Calculated properties

Compound, Space group, Theory, Remark, Energy of mixing from Sc5SiTe5 and Y5SiTe5 in the C2/m structure [meV/atom]
Y2Sc3SiTe5, C2/m, r2SCAN+SOC, doubtful: it includes the strain energy of another functional's geometry, 20.38